Simulation summary

Si (elemental silicon), defect pair of a substitutional nitrogen impurity and a substitutional gold impurity (NSi–AuSi), charge -1, spin 1/2, about Cs symmetry, nucleus: Si with 4 Si at 2.31 to 2.36 Å, 3.83 Å from the atom with the most spin, mean of 2 alike by PBEsol on HSE06 geometries (remark: the isotropic part lacks core polarization) → ²⁹Si isotropic hyperfine coupling constant -19.4 MHz, b(²⁹Si) (A∥ = a + 2b) -2.42 MHz